Calculated properties

| formula | symmetry | method | result |
|---|---|---|---|
| Pr2MgIrO6 | P21/c | r²SCAN | electron effective mass in a direction tilted 14 degrees from the perpendicular to the ab plane 1.3 m0; me* (14° from [100]) 4.8 m0; electron m* (∥ b) 11 m0 |
| trigonal Na2TcF6 | P-3m1, no. 164 | r²SCAN | conduction-band effective mass parallel to the ab plane 13 m0 |
| C31H26N2O4S2 | P1 | r2SCAN+rVV10 | me* along a 1.5 m0 |
| AcAlOsO6 | P312 | r²SCAN | conduction-band effective mass parallel to the ab plane 3.6 m0; electron effective mass along [001] 2.1 m0 |
| monoclinic Na2Sc(CO3)(PO4) | P21/m, no. 11 | r²SCAN | me* along a 2.8 m0; electron m* (∥ b) 7.1 m0 |
| orthorhombic NaTaO3 | Cmcm, no. 63 | r²SCAN | electron effective mass along [001] 0.34 m0; electron m* (∥ b) 0.34 m0; me* along a 9.1 m0 |
| monoclinic Mn5(SO3)2(SO4)(OH)4·2H2O | P21/m, no. 11 | r2SCAN+U | electron effective mass in a direction tilted 3 degrees from the perpendicular to the ab plane 0.79 m0; me* (3° from [100]) 0.89 m0; electron m* (∥ b) 0.90 m0 |
| triclinic C11H11BrS3Si | P-1, no. 2 | r2SCAN+rVV10 | me* (2° from [100]) 0.35 m0; electron mass 12° off the [01−1] direction 7.1 m0; electron mass 10° off the [1−1−1] direction 10 m0 |
| monoclinic Na3Nd2PmTe6 | C2/m, no. 12 | r2SCAN+rVV10 | electron m* (∥ b) 0.39 m0; me* along a 0.40 m0; electron effective mass perpendicular to the ab plane 0.56 m0 |
| trigonal BaZn(SO4)2 | P-3, no. 147 | r²SCAN | conduction-band effective mass parallel to the ab plane 0.53 m0; electron effective mass along [001] 0.54 m0 |
| LiGd4AuO8 | Cmmm | r²SCAN | electron effective mass along [001] 0.96 m0; me* along a 0.96 m0 |
| hexagonal Cs3W2Cl9 | P63/mmc, no. 194 | r2SCAN+U+rVV10 | conduction-band effective mass parallel to the ab plane 5.9 m0; electron effective mass along [001] 13 m0 |
| monoclinic Zn3Ni2Mn4O12 | C2/c, no. 15 | r2SCAN+U | electron m* (∥ b) 0.49 m0; me* (17° from [100]) 0.60 m0; electron effective mass in a direction tilted 17 degrees from the perpendicular to the ab plane 0.73 m0 |
| monoclinic LiEu2RuO6 | P21/c, no. 14 | r²SCAN | me* at 16° from the (100) plane normal 11 m0; electron effective mass at 16° from the c axis 27 m0 |
| monoclinic BiS2 | C2/m, no. 12 | r2SCAN+rVV10 | electron m* (∥ b) 0.32 m0; me* at 7° from the (100) plane normal 0.45 m0; electron effective mass at 7° from the c axis 1.4 m0 |
| monoclinic K2MnNp2Se6 | C2/m, no. 12 | r2SCAN+rVV10 | electron m* (∥ b) 15 m0; me* along a 24 m0 |